First-principles data

Compound & System & Functional & Remark & Equilibrium charge state for E$_{F}$ = E$_{VBM}$ of a-InGa$_{3}$Zn$_{2}$O$_{8}$ [e] & Stable charge state with the Fermi level at the conduction band minimum of a-InGa$_{3}$Zn$_{2}$O$_{8}$ [e] \\
\hline
O-deficient site (V_O) with added N close to the a-Al$_{2}$O$_{3}$/a-InGa$_{3}$Zn$_{2}$O$_{8}$ interface & at a depth of 4.9 Å in amorphous InGa$_{3}$Zn$_{2}$O$_{8}$ from interface 1 & TASK & one site in one model; shallow levels aren't counted; includes a wider rearrangement of the stack & 3 & -1 \\
missing O atom near the interface of amorphous HfO$_{2}$ with amorphous InGa$_{3}$Zn$_{2}$O$_{8}$ & site in the amorphous InGa$_{3}$Zn$_{2}$O$_{8}$ film, 6.3 Å off interface 2, bonds to 3 gallium and 1 zinc & TASK & one site in one model; shallow levels aren't counted; a nearby site is lower; a lower state of another sort isn't counted; a lower structure may be missing & 2 & 0.00 \\